Computed values

ScIn₂N₃ (Imm2, orthorhombic) was studied in PBEsol, where its mean electron mass equals 0.25 electron masses.
BaGeTe₂ (R3̄m, rhombohedral) was studied in r2SCAN, where its mean electron mass equals 0.23 electron masses.